Computed values

r2SCAN+rVV10 run on orthorhombic C8H9ClO2 in Pnma, orthorhombic finished: field gradient Vzz (O) = 17.4 ×10²¹ V/m², field gradient's asymmetry (O) = 0.67, quadrupole coupling size (O) = 10.8 MHz, highest NQR line (O) = 3.02 MHz, field gradient Vzz (Cl) = 34.5 ×10²¹ V/m², field gradient's asymmetry (Cl) = 0.09
HSE06 run on trigonal Ba3CaPa2O9 in P-3m1, trigonal finished: computed least direct gap = 5.35 eV, computed band gap with spin-orbit coupling = 4.91 eV, computed least direct gap with spin-orbit coupling = 4.99 eV
r²SCAN run on ZrTiZnAl in P4mm finished: permittivity at 633 nm (ε1) = -0.72, permittivity at 633 nm (ε2) = 19
r²SCAN run on monoclinic SrB3O4(OH)3 in P2_1/c, monoclinic finished: volume = 9.3 Å³/atom
r2SCAN+rVV10 run on triclinic C13H18N2O7 in P1, triclinic finished: distance to the next valence band = 0.09 eV
r²SCAN run on orthorhombic SrCaCuO3 in Imm2, orthorhombic finished: bulk over shear modulus = 1.79, longitudinal sound speed = 6.40 km/s, transverse sound speed = 3.62 km/s, mean sound speed = 4.02 km/s, Debye temperature = 503 K, minimum lattice thermal conductivity = 1.3 W/(m K)
r2SCAN+rVV10 run on monoclinic Ag5GaTe6 in C2/m, monoclinic finished: states at Fermi level with spin-orbit coupling = 0.40 per eV per atom
r2SCAN+rVV10 run on orthorhombic K2BeVSe4 in Fddd, orthorhombic finished: resistivity times mean free path along worst axis = 660 ×10⁻¹⁶ Ω m², spin polarisation of current = 100 %
r2SCAN+rVV10 run on tetragonal Hf5Bi4 in I4/m, tetragonal finished: log moment slope with log volume = 1.80, hydrostatic bulk modulus = 63.6 GPa
r²SCAN run on orthorhombic RaCdF4 in Cmc2_1, orthorhombic finished: computed least direct gap = 4.79 eV, computed band gap with spin-orbit coupling = 4.51 eV
r²SCAN run on monoclinic Y3NiAl3 in C2/m, monoclinic finished: field gradient Vzz (Ni) = 1.60 ×10²¹ V/m², field gradient's asymmetry (Ni) = 0.44, quadrupole coupling size (Ni) = 6.28 MHz, highest NQR line (Ni) = 3.24 MHz
r²SCAN run on tetragonal HoFe2Ge2 in I4/mmm, tetragonal finished: interband ε2 (0.5 eV) = 28, interband ε2 (0.75 eV) = 27, interband ε2 (1 eV) = 28, interband ε2 (1.25 eV) = 25, interband ε2 (1.5 eV) = 24, interband ε2 (2 eV) = 15